NaGeSbO5 (C2/c), 121Sb Mössbauer spectrum / DFT-r2SCAN / Sb isomer shift δ (vs. InSb): 8.88 mm/s / antimony nuclear quadrupole coupling e²Qq: 3.30 mm/s / zz component of the Sb electric-field-gradient tensor in its principal axis system: -7.53 ×10²¹ V/m² / asymmetry parameter η of the Sb EFG tensor: 0.56
NaSn2SbCl8 (P2/m), 121Sb Mössbauer spectrum / r²SCAN+rVV10 / Sb isomer shift δ (vs. InSb): -10.55 mm/s / antimony nuclear quadrupole coupling e²Qq: -1.53 mm/s / zz component of the Sb electric-field-gradient tensor in its principal axis system: 3.50 ×10²¹ V/m² / asymmetry parameter η of the Sb EFG tensor: 0.74
Sc2Rh5B2Sb (P4/mbm), 121Sb nuclear gamma resonance (NGR) spectrum / DFT-r2SCAN / Sb isomer shift δ (vs. InSb): 2.48 mm/s / antimony nuclear quadrupole coupling e²Qq: -3.67 mm/s / zz component of the Sb electric-field-gradient tensor in its principal axis system: 8.38 ×10²¹ V/m² / asymmetry parameter η of the Sb EFG tensor: 0.00
CsSbSiS4 (P21/m), 121Sb nuclear gamma resonance (NGR) spectrum / r²SCAN+rVV10 / Sb isomer shift δ (vs. InSb): -6.88 mm/s / antimony nuclear quadrupole coupling e²Qq: 6.91 mm/s / zz component of the Sb electric-field-gradient tensor in its principal axis system: -15.8 ×10²¹ V/m² / asymmetry parameter η of the Sb EFG tensor: 0.41
CaSnSb2 (I4/mcm), 121Sb nuclear gamma resonance (NGR) spectrum / r²SCAN+rVV10 / Sb isomer shift δ (vs. InSb): -0.82 mm/s / antimony nuclear quadrupole coupling e²Qq: 14.49 mm/s / zz component of the Sb electric-field-gradient tensor in its principal axis system: -33.0 ×10²¹ V/m² / asymmetry parameter η of the Sb EFG tensor: 0.20
Ba2NbSbO6 (Pmmn), 121Sb nuclear gamma resonance (NGR) spectrum / DFT-r2SCAN / Sb isomer shift δ (vs. InSb): -4.99 mm/s / antimony nuclear quadrupole coupling e²Qq: 13.24 mm/s / zz component of the Sb electric-field-gradient tensor in its principal axis system: -30.2 ×10²¹ V/m² / asymmetry parameter η of the Sb EFG tensor: 0.54
FrNa2SbS4 (I-42m), 121Sb nuclear gamma resonance (NGR) spectrum / r²SCAN+rVV10 / Sb isomer shift δ (vs. InSb): 2.89 mm/s / antimony nuclear quadrupole coupling e²Qq: 0.18 mm/s / zz component of the Sb electric-field-gradient tensor in its principal axis system: -0.41 ×10²¹ V/m² / asymmetry parameter η of the Sb EFG tensor: 0.00
BaAuSbSe3 (P21/m), 121Sb nuclear gamma resonance (NGR) spectrum / r²SCAN+rVV10 / Sb isomer shift δ (vs. InSb): -8.31 mm/s / antimony nuclear quadrupole coupling e²Qq: 2.61 mm/s / zz component of the Sb electric-field-gradient tensor in its principal axis system: -5.95 ×10²¹ V/m² / asymmetry parameter η of the Sb EFG tensor: 0.28
Mn6SbO12 (R-3), 121Sb Mössbauer spectrum / DFT-r2SCAN / Sb isomer shift δ (vs. InSb): 7.87 mm/s / antimony nuclear quadrupole coupling e²Qq: -0.89 mm/s / zz component of the Sb electric-field-gradient tensor in its principal axis system: 2.03 ×10²¹ V/m² / asymmetry parameter η of the Sb EFG tensor: 0.00
FrV2SbO8 (P-3), 121Sb Mössbauer spectrum / DFT-r2SCAN / Sb isomer shift δ (vs. InSb): 9.09 mm/s / antimony nuclear quadrupole coupling e²Qq: 0.11 mm/s / zz component of the Sb electric-field-gradient tensor in its principal axis system: -0.24 ×10²¹ V/m² / asymmetry parameter η of the Sb EFG tensor: 0.00
Y3CSb (P4/mbm), 121Sb nuclear gamma resonance (NGR) spectrum / DFT-r2SCAN / Sb isomer shift δ (vs. InSb): 1.81 mm/s / antimony nuclear quadrupole coupling e²Qq: -3.81 mm/s / zz component of the Sb electric-field-gradient tensor in its principal axis system: 8.69 ×10²¹ V/m² / asymmetry parameter η of the Sb EFG tensor: 0.17
Cs2KLuSb2 (Ibam), 121Sb nuclear gamma resonance (NGR) spectrum / r²SCAN+rVV10 / Sb isomer shift δ (vs. InSb): 1.24 mm/s / antimony nuclear quadrupole coupling e²Qq: -2.59 mm/s / zz component of the Sb electric-field-gradient tensor in its principal axis system: 5.92 ×10²¹ V/m² / asymmetry parameter η of the Sb EFG tensor: 0.29